Computed values

DFT-r2SCAN gives Ge6Sn3SiC6 [Pm] a mean atomic volume of 16 Å³ per atom.
DFT-PBEsol predicts that a neutral nickel vacancy in NiPd₃S₄ [No. 84] (32-atom cell) has a theoretical energy gap between occupied and unoccupied states of 0.000 eV.
HSE06+BSE predicts that TiCuNaF₆ [No. 149] has a binding energy of the lowest zero-momentum exciton of 1.003 eV, a lowest bright exciton energy of 1.585 eV and an energy at which optical absorption first reaches 10 per micrometre of 1.485 eV.
DFT-PBEsol predicts that iridium-site cobalt (4-fold site) in AlIr₅Mg₂B₂ [No. 127] (1 in 20) has an electronic DOS in a window of about ±0.4 eV centered on the Fermi energy of 0.335 states/eV per atom.